Simulation summary

- Rh3CuAl4 [#123]: LAK (remark: doubtful: it includes the strain energy of another functional's geometry) energy of formation -0.9 eV/atom
- YSc5WO12 [#1], ε_biax = -1% in the (001) plane: DFT (PBEsol) volume 11 Å³/atom
- ordered Ti2Mo0.5W0.5Al3 [#12], under uniaxial strain of +0.8% in the [010] direction: DFT (PBEsol) volume 15 Å³/atom
- LaCu2Al [#166]: DFT (PBEsol) bulk modulus 79 GPa
- ScAg2In [Fm-3m]: LDA (VWN) density of states within about 0.2 eV of the Fermi level 0.408 states/eV per atom, mean Fermi velocity 6.173 10⁵ m/s
- RbBiIn2I6 [#146]: HISS theoretical smallest direct gap 2.755 eV, shear modulus (Hill average) 1.71 GPa, Young's modulus (Hill average) 4.86 GPa, elastic constant C11 12.72 GPa, elastic constant C12 11.14 GPa, elastic constant C13 8.97 GPa
- ordered Mo0.5W0.5Se0.75S1.25 [#8]: r2SCAN+D3(BJ) density 6.998 g/cm³, mean distance to the nearest neighbour 2.430 Å, lattice constant a 25.94 Å, lattice constant b 3.216 Å, lattice constant c 5.561 Å, β of the conventional cell 101.8 °
- ordered BeS0.5Se0.5 [#122], at p = 5 GPa: r2SCAN meta-GGA change in volume -4.993 %
- MnFeZn4 [#123], under uniaxial strain of +1.6% in the [100] direction: vdW-DF density of states within about 0.2 eV of the Fermi level 0.545 states/eV per atom, spin polarisation near the Fermi level -28.67 %, largest spin moment on one atom 3.083 μB
- C15 TaCo2 [#227]: DFT (PBEsol) density of states within about 0.2 eV of the Fermi level 1.400 states/eV per atom, spin polarisation near the Fermi level -16.27 %, largest spin moment on one atom 0.308 μB
- ordered Sc0.5In0.25Ga0.25N [#10]: r2SCAN meta-GGA energy of formation -1.1 eV/atom
- Cu2SiSe3 [Cmc21]: DFT (PBEsol) energy of formation -0.3 eV/atom
- MgDy2Co2 [#71], at p = 1.5 GPa: PET-OMat-S (machine-learned potential) lowest optical phonon at the zone centre (negative if imaginary) 107.6 cm⁻¹
- BaMg2AuAg [#42]: r2SCAN meta-GGA lattice constant a 6.361 Å, lattice constant b 6.389 Å, lattice constant c 12.73 Å, density 6.302 g/cm³, mean distance to the nearest neighbour 2.941 Å, mean distance from Ba to its 16 nearest neighbours 3.709 Å
- Hf2CSn [#166]: HSE06 hybrid DFT volume 18 Å³/atom
- Na2SnO3 [#15]: MS0 theoretical band gap 2.5 eV